Simulation summary

Ag3Zn3Pb2 (Pmm2) | PBE | volume 20.9 Å^3/atom
Pb8Cd2S5Te5 (Cm), +1% uniaxial strain along [100] | SevenNet-0 (machine-learned potential) | volume 30.9 Å^3/atom